P substituting for C in BaCF (space group C2/m) (1 in 8) was studied in HSE, where its ΔE_sub equals 1.09 eV.
Hg replacing Zn (site 2 of 6) in rhombohedral CdZn6S7 (space group No. 160) (1 in 18) was studied in GGA-PBEsol, where its ΔE_sub equals 1.34 eV.